Calculated properties

| Crystal | Space group | System | Functional | Remark | Electron affinity [eV] |
|---|---|---|---|---|---|
| CdAlSbSe | R3m | (11-20) surface, 15.2 Å film | DFT-PBEsol | - | 4.2 |
| Tl2ZrBr6 | R-3 | sheet, 3 layers | HISS+SOC | - | 3.7 |
| Tl2TeCl2Br4 | C2/m | (110) surface, 11.9 Å film | r2SCAN+rVV10 | - | 4.2 |
| monoclinic PdPb₂Cl₆ (001) | P2₁/c | 12.1 Å film | r2SCAN+rVV10 | - | 4.8 |
| MgBeCd2Te4 | Cm | (010) surface, 11.0 Å film | r2SCAN+rVV10 | - | 3.4 |
| orthorhombic TiS₃ | Cmcm | 2D sheet, 3 layers | HISS | - | 4.6 |
| rhombohedral Li₂SeI₆ | R3̄ | 2D sheet, 2 layers | r2SCAN+D3(BJ) | - | 4.7 |
| hexagonal YSeF (112̄0) | P6₃/mmc | 9.9 Å film | DFT (LDA) | - | 4.5 |
| RbReO4 | I41/a | (001) surface, 6.5 Å film | DFT-PBEsol | - | 3.1 |
| orthorhombic AgSbS₂ (010) | Pnma | 9.6 Å film | HSEsol+SOC | - | 4.0 |
| monoclinic Zn₃CdMgTe₅ (010) | Cm | 4.4 Å film | WC | - | 2.9 |
| pyrite-type FeTe₂ (001) | - | 12.4 Å film | hybrid DFT (HSE06) | doubtful: this k-mesh is coarse for a metal | 4.3 |
| monoclinic Tl₂CaI₄ (100) | C2/m | 19.6 Å film | optB88-vdW | doubtful: the cells may differ in a second way, such as a distortion that only some of them made, so their differences needn't come from the stated change | 3.1 |
| tetragonal SnGe₂ (001) | I4₁/amd | 9.0 Å film, hydrogen-capped | DFT (r2SCAN) | - | 4.0 |
| ordered Sb₂S₀.₅Te₂.₅ | - | 2D sheet | hybrid DFT (HSE06) | - | 4.2 |
| In4SnTe5 | I4/mmm | (100) surface, 4.4 Å film | DFT (r2SCAN) | - | 4.3 |